Task: estimate the PET-OMat-S (machine-learned potential) result for CsKRhF6 [P3m1] (strained +3% in shear between [0001] and [1-100]) (remark: doubtful: it relaxed to a cell whose proportions differ from the given one's by over 8%).
Answer: E_strained − E_unstrained 0.349 meV/atom and τ_shear 0.194 GPa

Q: What does PET-OMat-S (machine-learned potential) give for FeAu2In [Pmmm] (ε_[100] = +1.5%, uniaxial)?
A: The E_strained − E_unstrained is 0.851 meV/atom and the longitudinal stress in uniaxial tension (+) or compression (−) is 1.118 GPa.